Σ51 (772)[1-10] symmetric tilt grain boundary in bcc W by r2SCAN + Landauer transport (remark: this method missed its lab check; may not be converged) -> RA product 1.69 fΩ m², electron reflection coefficient R (mean) 58.0 %, ballistic Landauer conductance per unit area 0.3431 ×10¹⁵ S/m²
dissociative ionization of gaseous BCl2I into BClI + Cl⁺ + 2 e⁻ by electron impact by B2GP-PLYP-D3(BJ)//ωB97X-D3(BJ) (remark: not checked against measurements) -> thermochemical onset at 0 K 17.83 eV
ordered In0.125Al0.875N [Cm], carbon interstitial defect, chemically ordered alloy, elemental reservoirs (Δμi = 0 for all species) by rev-vdW-DF2 with HSE06 band edges (remark: a lower state may be missing; not checked against measurements) -> formation energy with the Fermi level at midgap 5.10 eV, q minimizing the formation energy E_f(q) at EF = Eg/2 above the VBM 1 e
aqueous cleavage of the Ga-O bond of Ga(OH)2(H2O)-OSn(OH)3 (a cluster model of an oxide of In, Ga, Zn or Sn, such as IGZO or ITO) by HF2⁻, 1 M etchant, 3 more waters treated explicitly, bond from the metal to the incoming group forms first by PBE0-D3(BJ)/SMD//B3LYP-D4 (remark: this method missed its lab check; includes the metal's uptake of water; the metal may hold too few waters; forms with a further bridge, which can be much lower, were left out) -> ΔG(separated reactants → reactant complex) at 25 °C -56.4 kJ/mol, ΔG at 25 °C from the separated reactants to the first transition state (Ga–F bond formation with hydrogen transfer) -44.2 kJ/mol, Gibbs free energy of the intermediate (bond intact, new non-water ligand on the metal) relative to the separated reactants at 25 °C -65.0 kJ/mol, G_rel(TS2) at 25 °C (Ga–O bond rupture, isolated reactants = 0) -48.3 kJ/mol, Gibbs free energy change from the separated reactants to the product complex at 25 °C -71.6 kJ/mol
Ni(cyclo[CCHCHCHCH]) adsorbed on Ni-terminated δ-Ni2Si(100) (axes b < a < c) by optB88-vdW//rev-vdW-DF2 (remark: the same calculation in rev-vdW-DF2 missed its lab check) -> energy of formation from Ni(s), CH4(g) and H2(g) 5.19 eV
WO3 model cluster WO2(OH)-OWO2OH at the second intermediate of its tungsten–oxygen bond cleavage by H3PO4 in aqueous medium, 3 further explicit waters, etchant at 1 mol/L, a path on which the metal first binds the new group; at this point: with the bond whole and a new group other than water on the metal by ωB97M-V/SMD//B3LYP-D4 -> W–O(leaving group) Wiberg bond index 0.32, central W atomic charge (IAO) 2.07 e, IAO charge on the leaving O -0.81 e
rhodium monosilicide (RhSi) [Pnma], one O atom captured by the Rh monovacancy, O coordinated by 3 Si, vacancy formation energy included, O referenced to O2 gas and removed Rh to elemental Rh by PBEsol on rescaled r2SCAN geometries (remark: not checked against measurements) -> energy of solution ΔE_sol (ZPE not included) 0.17 eV, solution energy with zero-point vibrational energy (ZPVE) evaluated at the r2SCAN level 0.22 eV
glassy Zn2SiO4, reaction Si-O + HF → Si-F + H-O of one molecule with one Si-O bond, one reaction site chosen for a low transition state: 1.6 Å bond, attacked Si 4-fold coordinated by O, leaving O linked to 1 Si and 1 Zn at 109° from the bond by r2SCAN on r2SCAN+rVV10 geometries (remark: barely checked against measurements; a learned potential made the glass; other bonds change too; probably about 0.2 eV too low, to judge by coupled cluster on molecules; the search is unsure in glasses with a metal; a higher saddle may lie on the way) -> ΔE‡ (relative to the separated gas molecule and glass) -0.42 eV
Si [Fd-3m], ordered alloy with Mg on 1 of 16 Si sites, neutral Si15Mg cell of symmetry F-43m, in tension along [111], other stresses relaxed by HSE06 on r2SCAN geometries (remark: not checked against measurements; a rough estimate, from a coarse k-mesh; earlier instabilities weren't tested) -> ideal strength in tension, estimated at the strain where the r2SCAN stress peaks 16.3 GPa
amorphous In-Zn oxide (In:Zn = 2:1), In atom (with a share of the trapped electrons; neighbours O at 2.14, 2.23 and 2.45 Å; H at 1.97 Å; nearest metal In at 3.24 Å; 1.52 Å from the defect) at an O vacancy holding one H (charge -1; as H on metal; the missing O was bonded to 3 In; nearest metals In at 1.5 Å, In at 2.1 Å, In at 2.4 Å, Zn at 2.4 Å and In at 3.6 Å) by LAK on r2SCAN geometries (remark: such values missed their lab check, which had only other elements; a learned potential made the glass; it may ionize in a larger cell; metals trap two of the electrons, and in HSE06 such forms are almost never as stable as charge +1; includes a lasting rearrangement of the glass) -> ¹¹⁵In nuclear quadrupole coupling constant (C_Q) 189 MHz, quadrupole asymmetry parameter η 0.64
amorphous gallium zinc oxide with an atomic Ga:Zn ratio of 1:5, O atom (bonded to 1 Ga and 3 Zn at 1.77 to 2.33 Å), sample 2, generated by quenching, no defect introduced by HSE06 on r2SCAN geometries (remark: such values missed their lab check; a learned potential made the glass) -> ¹⁷O quadrupolar coupling constant C_Q -3.57 MHz
amorphous InGaZnO_x (In/Ga/Zn molar ratio 2/1/2), O vacancy (charge +1; the missing O was bonded to 1 In and 3 Zn; nearest metals Zn at 1.5 Å, Zn at 2.1 Å, In at 2.5 Å, Zn at 3.5 Å and Ga at 3.6 Å) by LAK on r2SCAN geometries (remark: not checked against measurements; a learned potential made the glass; it may ionize in a larger cell; this form is never the stable one in HSE06) -> In, Ga and H hyperfine-induced ESR width (SD of the full spectrum about its centre) 30.4 mT, standard deviation of the full EPR spectrum due to In, Ga and H hyperfine splittings excluding the largest-contributing nucleus 13.9 mT, spin participation ratio (as a fraction of a cell of about 160 atoms) 0.062
Al(110) + 8.9 Cl/nm² (adsorbed on the bare surface), reaction Cl(g) → Cl(surface), A = 0.90 nm² per surface cell by rev-vdW-DF2//r2SCAN+rVV10 (remark: r2SCAN+rVV10 missed its lab check; a rebuilt layer, which a real surface needn't reach) -> integral reaction energy at this coverage, averaged from zero coverage -3.71 eV
reaction Ru(CH3)(Cp)* → Ru(Cp)* + CH3* on Ru(0001) by harmonic transition-state theory on r2SCAN+rVV10//rev-vdW-DF2 (remark: the same calculation in rev-vdW-DF2 missed its lab check on barriers; no saddle, as the path falls straight to the products) -> log10 of the forward rate constant in s⁻¹ at 200 °C 8.1, log10 of the forward rate constant in s⁻¹ at 300 °C 8.8, log10 of the forward rate constant in s⁻¹ at 400 °C 9.3, lg(k_rev/s⁻¹) at 300 °C, site-normalised, unit coverages 4.3
slab model of the monoclinic Hf0.5Zr0.5O2 (110) surface (P21/c, free-standing, 4 cation layers), Hf and Zr ordered on alternating planes, unpassivated by r2SCAN+rVV10 (remark: not checked against measurements) -> distance between cation planes 1 and 2, counting inward from the surface (average of top and bottom faces) 1.185 Å, distance between cation planes 2 and 3, counting inward from the surface (average of top and bottom faces) 2.421 Å
α-cristobalite SiO2(101) with 4.9 Si-CH3 per nm², etch step (*O)3Si(CH3) + HCl(g) → (*O)3SiCl + CH4(g) (HCl replacing CH3), 1.63 nm² slab model by HSE06-D3(BJ)//r2SCAN+rVV10 -> lowest unoccupied eigenvalue of the reacted slab, referenced to the vacuum level, with no gas-phase products present -0.83 eV
reaction Rh(hfac)(CO)2(g) + 1/2 Si2H6(g) → Rh(s) + SiH3OC(CF3)(CHC(CF3)(O))(g) + 2 CO(g), hfac: hexafluoroacetylacetonate by CCSD(T) with measured sublimation enthalpies -> enthalpy change of the reaction at 298 K 0.03 eV
amorphous InGaZnO4, O atom (neighbours Ga at 1.89 Å (which has 4 O), Ga at 2.04 Å (5 O), Zn at 2.08 Å (4 O), Zn at 2.16 Å (4 O); 3.71 Å from the defect) at an O vacancy (charge +2; the missing O was bonded to 1 Ga and 2 Zn; nearest metals Zn at 2.3 Å, Zn at 3.0 Å, Ga at 3.4 Å, Zn at 3.5 Å and Ga at 3.6 Å), 1 eV broadening, energy scale calibrated to ZnO's measured peak by r2SCAN with a full core hole (remark: not checked against measurements; a learned potential made the glass; includes a lasting rearrangement of the glass) -> cross section at the 1st of 3 maxima in the O K-edge NEXAFS spectrum 1.43 Mb, O K-edge absorption cross section at the 2nd of 3 peaks 0.79 Mb, maximum cross-section of the 3rd of 3 peaks in the O K-edge absorption spectrum 0.63 Mb
the gas-phase dissociative ionization e⁻ + AlF3 → AlF2 + F⁺ + 2 e⁻ by CCSD(T)//ωB97X-D3(BJ) (remark: not checked against measurements) -> thermochemical onset at 0 K 24.02 eV
TDMAHf/Pd(111) adsorption system (bare surface), intact molecule, surface coverage 0.95 nm^-2 by r2SCAN+rVV10 -> Q_Bader(adsorbate), net 0.48 e, ΔWF on adsorption -1.54 eV
tungsten silicide (WSi2) [I4/mmm], freestanding 1.14-nm-thick (110)-oriented thin film, 5 ML, T = 300 K, I ∥ [1-1-1] by RPBE on rescaled r2SCAN geometries (remark: not checked against measurements) -> width-normalized ballistic conductance 6.29 G₀/nm, G_ballistic/A 0.425 ×10¹⁵ S/m², conductance per unit cross section relative to bulk in the ballistic limit 2.66, conductivity ratio σ/σ_bulk assuming equal, constant relaxation times 1.37
first intermediate in the aqueous cleavage of the Si-O bond of SiF3-OSiH3 (a cluster model of SiO2) by HO2⁻ (keeping its O-O bond), 3 further explicit waters, etchant at 1 mol/L, associative path; at this point: adduct by B3LYP-D4/C-PCM -> length of the Si–O bond to the leaving group 1.657 Å
P on Se's site in free-standing monolayer GaSe by r2SCAN+rVV10 + spin-orbit coupling (remark: such values missed their lab check) -> (0/+) charge transition level above the VBM -0.01 eV, (0/+) charge transition level below the CBM 2.58 eV, defect level ε(+1/0) with respect to the vacuum level -6.07 eV, (-/0) charge transition level above the VBM 0.95 eV, (-/0) charge transition level below the CBM 1.62 eV, defect level ε(0/-1) with respect to the vacuum level -5.11 eV
monoclinic hafnium(IV) oxide, ruthenium interstitial defect, charge +1, spin 1/2, about Ci symmetry, nucleus: Hf with 7 O at 2.04 to 2.24 Å, 7.03 Å from the atom with the most spin, mean of 2 alike by HSE06 -> atomic spin population (Voronoi partitioning) 0.000 electrons